First-principles data

CaPdRhGe$_{2}$ (I$\bar{4}$m2) | PBEsol (remark: without LO-TO splitting) | top zone-centre optical mode 250 cm^-1
Zn$_{6}$TiO$_{8}$ (Fm$\bar{3}$m), ε_[111] = -0.75%, uniaxial | r2SCAN | E$_{strain}$ 0.364 meV per atom | tension-positive uniaxial stress -1.508 GPa
NaAg$_{3}$TiS$_{4}$ (P$\bar{4}$3m) | MACE-MPA-0 (machine-learned potential) | Hill shear modulus 9.90 GPa | isotropic Young's modulus in the Voigt–Reuss–Hill (VRH) scheme 26.59 GPa | second-order elastic constant C$_{11}$ 46.72 GPa | second-order elastic constant C$_{12}$ 19.03 GPa | second-order elastic constant C$_{44}$ 7.89 GPa | polycrystalline Poisson's ratio ν (Hill average) 0.343
ordered Ga$_{0.8}$Al$_{0.2}$Sb (R3m) | PET-MAD-S 1.6+D3(BJ) (machine-learned potential) | V/N 29 Å³/atom
WTlOBr$_{4}$ (C2/m), (100) in-plane biaxial strain of +0.8% | r²SCAN+rVV10 | calculated energy band gap 0.0 eV
CaZn2In (Fm-3m) | PET-OMAD-S (machine-learned potential) | enthalpy of formation -0.3 eV atom⁻¹
Au$_{3}$Rh (Pm$\bar{3}$m) | SCAN | Fermi velocity averaged over the Fermi surface 3.785 10⁵ m/s
Sc$_{2}$Ni$_{2}$Si (Immm), (001) in-plane biaxial strain of -0.75% | HSE12s | calculated energy band gap 0.0 eV